Computed values

crystal  symmetry  functional  remark  result
Au2CdGeSe2Te2  Fmm2  DFT (PBEsol)  -  energy of formation -0.11 eV per atom
Pd2PtCd2S8  C2/m  r2SCAN meta-GGA  -  density 5.536 g/cm³; mean distance to the nearest neighbour 2.409 Å; lattice constant a 12.13 Å; lattice constant b 7.218 Å; lattice constant c 6.249 Å; β of the conventional cell 102.8 °
Ti3MoRu3Co  P4mm  DFT (PBEsol)  -  net moment 0.19 μB per atom
HgMoF6  Fm-3m  PET-MAD-S 1.6 (machine-learned potential)  doubtful: it includes the strain energy of another functional's geometry  energy relative to the R-3 structure 28.99 meV/atom